Computed values

formula & space group & system & method & remark & surface energy per unit area [J m-2] & observed \\
\hline
Pr2Rh3Ge (10-11) surface & R-3m, no. 166 & - & r2SCAN & - & 1.39 & - \\
BaBi2O4 (100) surface & C2/m, no. 12 & - & r2SCAN & - & 0.06 & - \\
Ba11Sr4YO16 (103) surface & I4/mmm, no. 139 & - & r2SCAN & - & 0.52 & - \\
Pd5TlAs & P4/mmm & (111) surface & r2SCAN & - & 1.28 & - \\
CuInGeS4 & I-4 & (101) surface & r2SCAN & may be polar & 0.55 & - \\
Ru2VIn (311) surface & Fm-3m, no. 225 & - & r2SCAN & - & 2.31 & - \\
Hf3Al (20-21) surface & P6_3/mmc, no. 194 & - & r2SCAN & - & 1.96 & - \\
farringtonite Mg3(PO4)2 (13-1) surface & P2_1/c, no. 14 & - & r2SCAN & - & 0.97 & - \\
Gd2Ni2Zn (010) surface & Immm, no. 71 & - & r2SCAN & - & 1.34 & - \\
BiSc12Al11N24 & Pm & (11-1) surface & r2SCAN & - & 1.57 & - \\
RuB (21-31) surface & P-6m2, no. 187 & - & r2SCAN+rVV10 & - & 3.45 & - \\
Al2GeS (211) surface & I-42d, no. 122 & - & r2SCAN+rVV10 & - & 0.96 & - \\
SrLaAuSi3 (001) surface & Fmmm, no. 69 & - & r2SCAN & - & 1.15 & - \\
LaCoSb2 (112) surface & P4/nmm, no. 129 & - & r2SCAN+rVV10 & - & 1.10 & - \\
Sb2SiS4 (10-11) surface & R-3m, no. 166 & - & r2SCAN+rVV10 & perhaps lowered by a distortion & 0.18 & - \\
Y6Al3O2 (001) surface & I4/mmm, no. 139 & - & r2SCAN+rVV10 & - & 0.83 & - \\
ZrNiBi (331) surface & F-43m, no. 216 & NM calculation & r2SCAN+rVV10 & - & 1.16 & - \\
Li2MgSnS4 (120) surface & Pmn2_1, no. 31 & - & r2SCAN & - & 0.35 & - \\
CdAlAsSe & R3m & (11-23) surface & r2SCAN+rVV10 & - & 0.29 & - \\
YVO4 (011) surface & Cmcm, no. 63 & - & r2SCAN & - & 0.83 & - \\
Ba2Y2O5 (001) surface & C2/m, no. 12 & - & r2SCAN & - & 0.67 & - \\
Sr2Ni9Ga (110) surface & Cmmm, no. 65 & - & r2SCAN & - & 1.44 & - \\
columbite TiO2 (021) surface & - & - & r2SCAN+rVV10 & - & 1.37 & TiO2 (rutile, P42/mnm): mean surface energy = 2.2 J/m² (surface enthalpy) \\
LuPd3 (110) surface & Pm-3m, no. 221 & - & r2SCAN & - & 1.74 & - \\
Y2Cu17 (01-11) surface & R-3m, no. 166 & - & r2SCAN & - & 1.53 & - \\
Ta4NiAl (100) surface & P4/nbm, no. 125 & NM calculation & r2SCAN & - & 2.91 & - \\
CaNi6Si4 (30-31) surface & P-6m2, no. 187 & NM calculation & r2SCAN & - & 1.66 & - \\
L12 HfAl3 (221) surface & - & - & r2SCAN & - & 1.41 & - \\
ZrZn8Ge3Si4P16 (103) surface & I-4, no. 82 & - & r2SCAN & may be polar & 1.06 & - \\
half-Heusler HfCoBi & F-43m & (110) surface, no spin & r2SCAN & - & 1.63 & - \\
UV2O6 (10-11) surface & P-31m, no. 162 & - & r2SCAN & - & 0.99 & - \\
Ba2PBr (10-14) surface & R-3m, no. 166 & - & r2SCAN+rVV10 & - & 0.43 & - \\